Calculated properties

Task: estimate the PBEsol result for FeCo4Al5 in P4/mmm, tetragonal.
Answer: lattice parameter a 2.825 Å, unit cell dimension c 14.14 Å, density 6.275 g cm⁻³ and avg. NN distance r_NN 2.438 Å

Q: What does HSE06 give for CdAl4As2P2S in Pm, monoclinic?
A: The lattice parameter a is 6.864 Å, the b lattice parameter is 3.964 Å, the unit cell dimension c is 16.50 Å, the density is 3.467 g cm⁻³, the avg. NN distance r_NN is 2.389 Å and the β (conventional cell) is 97.98 degrees.